First-principles data

## beta-indium monoselenide, two-dimensional (2D) nanosheet, 3 layers
PBE+D3(BJ) results
ionization potential: 5.52 eV

## V6SiAs (space group Pm-3), Al replacing As, 1 in 4
r2SCAN results
substitution energy: 1.66 eV